CrPt6Tl (space group P4/mmm) | revTPSS | cell volume per atom: 15.4 Å³/atom
ScHTeSe (space group Cmc21) | r²SCAN+rVV10 (remark: doubtful: it includes the strain energy of another functional's geometry) | enthalpy of formation: -0.99 eV/atom